| Crystal | Symmetry | Theory | Result |
|---|---|---|---|
| CaThBr6 | Pmma | r2SCAN+rVV10 | cell volume per atom 29.0 A^3/atom |
| RbNa₂ScI₆ | R3, no. 146 | r2SCAN+rVV10 | principal EFG component V_zz at the Rb site 1.04 ×10²¹ V/m²; electric field gradient asymmetry η at the rubidium nucleus 0.00; absolute value of eQV_zz/h at the rubidium nucleus 3.36 MHz; max. NQR freq. (Rb) 1.68 MHz; principal EFG component V_zz at the Sc site -0.21 ×10²¹ V/m²; electric field gradient asymmetry η at the scandium nucleus 0.00 |
| LaPS₄ | P2₁/c, no. 14 | r2SCAN+rVV10 | hole effective mass along the b axis 0.79 mₑ; hole mass 9° off the ab-plane normal 1.8 mₑ; hole effective mass at 9° from the a axis 5.8 mₑ |
| Ca3LaAl8 | R3m | r2SCAN | average Bader volume of Ca 14.6 Å3; average Bader volume of La 24.2 Å3; average Bader volume of Al 23.8 Å3 |